First-principles data

compound  symmetry  functional  volume [Å³/atom]
rubidium lanthanum neodymium selenide (Rb4LaNd3Se8)  No. 166  r²SCAN+rVV10  32.6
yttrium rhodium silicide (Y3Rh2Si3)  No. 63  DFT (r2SCAN)  19.1
La3Sn5 intermetallic  No. 63  DFT (r2SCAN)  29.4
cesium copper mercury fluoride (Cs3Cu2HgF9)  No. 164  DFT (r2SCAN)  15.9
Mn(H2PO4)2·4H2O  P-1  r²SCAN+U+rVV10  8.8
YMg2In intermetallic  No. 123  DFT (r2SCAN)  24.3
Y3Mg2RhIr2Zn  No. 38  DFT (r2SCAN)  19.9
La2Pd6Sn intermetallic  No. 164  DFT (r2SCAN)  20.0
MnGe2O6  No. 15  r²SCAN+U  11.9
silver bismuth uranium sulfide (Ag2Bi2US6)  No. 12  r²SCAN+rVV10  23.5
calcium lanthanum osmium iodide (CaLa6OsI12)  No. 148  r²SCAN+rVV10  41.5
PbVOBr4  No. 5  r²SCAN+U+rVV10  24.9